gaseous Mn(CF3)(CO)4⁺, doublet, cation of: tetracarbonyl(trifluoromethyl)manganese
functional: ωB97X-D3(BJ)
remark: a ground state's spin is unsure
Hirshfeld charge of the manganese atom: 0.14 e
CF3 Hirshfeld charge: 0.02 e
algebraically smallest Hirshfeld charge of an individual carbon monoxide ligand: 0.19 e
highest net charge on an individual carbonyl ligand from Hirshfeld population analysis: 0.24 e
Hirshfeld spin population ρ_spin(Mn): 0.98
spin population on CF₃ (Hirshfeld): -0.01

bare C54-TiSi2(001), N atom (in C9H24N3Ti; bonded to 2 C and Ti, and to Ti of the surface) of reacted Ti(NEtMe)4 (split into C9H24N3Ti (on Si and Ti) and C3H8N (on Ti)), coverage 0.64 per nm²
functional: PBEsol ΔSCF on r2SCAN+rVV10 geometries
remark: not checked against measurements; the thin slab distorts; the surface is metastable, as it has a lower form; other products may be lower
core-level N 1s binding-energy shift (relative to N bonded to 2 C and Ti in gaseous Ti(NEtMe)4, after adding the adsorbate-free surface's work function): -0.51 eV

ZnO, fluorine replacing oxygen next to a hydrogen interstitial (F_O–H_i), spin magnetic moments of 1 and 0 μB in charge states +1 and 0, respectively
functional: HISS
remark: one charge is never the lowest (negative U); the pair isn't bound at some charges
ΔQ in the one-dimensional configuration coordinate diagram (+1/0): 5.14 amu^½ Å
largest atom displacement on changing charge state, +1/0: 1.02 angstrom

Sn at an Zr site in a-Cu50Zr50, sample mean, one value per site
functional: r2SCAN meta-GGA
remark: a learned potential made the glass
net atomic charge of Sn from Bader analysis: -0.54 e
atoms-in-molecules (AIM) volume of Sn: 23.7 Å^3
local moment on the Sn atom: 0 μB
nearest-neighbor distance of Sn: 2.70 angstrom

a-In-Zn-O (cation ratio In:Zn = 1:3), O atom (neighbours Zn at 1.95 Å (which has 4 O), Zn at 2.12 Å (4 O), In at 2.19 Å (5 O), In at 2.35 Å (6 O); 2.2 Å from the defect) at an O vacancy (charge +2; the missing O was bonded to 1 In and 4 Zn; nearest metals Zn at 2.0 Å, Zn at 2.1 Å, Zn at 2.3 Å, In at 2.4 Å and Zn at 3.0 Å)
functional: LAK with a full core hole on r2SCAN geometries
remark: such values missed their lab check; a learned potential made the glass; includes a lasting rearrangement of the glass
change in oxygen K-edge X-ray absorption onset energy from that of the same atom without the defect: 0.07 eV
change in oxygen K-edge X-ray absorption centroid energy from that of the same atom without the defect: -0.02 eV

a-Ga-Zn-O (cation ratio Ga:Zn = 1:5), O atom (bonded to 4 Zn; 2.85 Å from the defect) at interstitial H (charge -1; as a hydroxyl; nearest metals Zn at 2.4 Å, Zn at 2.6 Å, Zn at 2.7 Å, Zn at 2.7 Å and Zn at 2.7 Å)
functional: LAK on r2SCAN geometries
remark: such values missed their lab check; a learned potential made the glass; metals trap two of the electrons, and in HSE06 such forms are almost never as stable as charge +1; includes a lasting rearrangement of the glass
¹⁷O quadrupole coupling C_Q (eQV_zz/h): -1.75 MHz

H3PO4 attack on Si(OH)3-OH in water with cleavage of the Si-O bond, 2 extra explicit H2O, [etchant] = 1 M, associative alternative to the lowest pathway found
functional: ωB97M-V/C-PCM//B3LYP-D4
remark: this method missed its lab check
Gibbs free energy of activation ΔG‡ at 25 °C for the greatest climb from the reactants or any previously reached minimum: 50.4 kJ mol⁻¹

amorphous In-Zn oxide (In:Zn = 1:1), O atom (neighbours Zn at 1.94 Å (which has 4 O), In at 2.13 Å (5 O), In at 2.24 Å (5 O), In at 2.24 Å (6 O)), defect-free, quenched sample 6, 1 eV broadening, energy scale calibrated to ZnO's measured peak
functional: r2SCAN with a full core hole
remark: such values missed their lab check; a learned potential made the glass
O K-edge absorption onset at a cross section of 0.25 Mb: 531.63 eV
E_centroid (O K-edge XAS, 528–548 eV): 538.25 eV
oxygen K-edge absorption peak energy (1st of 3 peaks): 533.4 eV
hν at the 2nd of 3 O K-edge absorption maxima: 538.1 eV
O K-edge absorption peak energy (3rd of 3 peaks): 545.6 eV

rearranged form of amorphous HfO2 with F, then modified (O replaced by 2 F: 2.5 per nm²), recoil ejection of HfF4 from the surface, kick along the outward normal to the group HfF4 as a whole with ligands that it shared with its neighbours, which has 1 Hf-F, 1 Hf-O and 3 F-Hf bonds to the surface and whose Hf lies 1.86 Å below the highest atom, 1.19 nm² cell at 0 K, one trajectory after a recoil of 9.157 eV
functional: r2SCAN molecular dynamics
remark: may be off, as the trajectory didn't conserve energy well; a learned potential made the glass
change in HfF4 height from 0 to 20.04 fs: 0.51 angstrom
change in HfF4 height from 0 to 44.04 fs: 1.02 angstrom
change in HfF4 height from 0 to 74.04 fs: 1.51 angstrom
change in HfF4 height from 0 to 116.04 fs: 2.03 angstrom
change in HfF4 height from 0 to 167.04 fs: 2.52 angstrom
change in HfF4 height from 0 to 224.04 fs: 3.01 angstrom

GaSe multilayer of 4 layers with stacking sequence AbbA, CaaC, AbbA, BccB, stacking order: bottom → top, anions: uppercase
functional: rev-vdW-DF2
remark: not checked against measurements
atom-averaged electrostatic potential of layer 2 minus that of layer 1 (counting from the bottom): 38.1 mV
atom-averaged electrostatic potential of layer 3 minus that of layer 2 (counting from the bottom): -25.1 mV
atom-averaged electrostatic potential of layer 4 minus that of layer 3 (counting from the bottom): -36.9 mV

an extra Zr atom in amorphous Ni60Nb40, relaxed from the largest voids, mean over sites
functional: RPBE on r2SCAN geometries
remark: not checked against measurements; a learned potential made the glass
insertion energy relative to bulk Zr: 0.75 eV

bare Ge(100), with buckled dimers (p(2×2)), C atom (bonded to 3 H and C; one of 4 alike) of intact adsorbed Si(OEt)4, coverage 0.78 per nm²
functional: r2SCAN on r2SCAN+rVV10 geometries
Bader effective charge of carbon in the ground state: -0.03 e
Bader atomic charge q(C) in the core-hole final state, hole charge counted: -1.14 e
Bader electron gain ΔN of the adsorbate in response to core ionization (overestimates the transferred charge): 0.10
range of initial-state C 1s core-level shifts among like atoms (max − min): 0.18 eV